Simulation summary

monoclinic HfO2 (P21/c, #14), Mn_Hf center, charge +2, spin 5/2, about C1 symmetry, nucleus: Mn with 6 O at 1.83 to 2.05 Å, part of the defect and with the most spin | r2SCAN on HSE06 geometries (remark: not checked against measurements) | quadrupole coupling eQVzz/h of ⁵⁵Mn: 26.1 MHz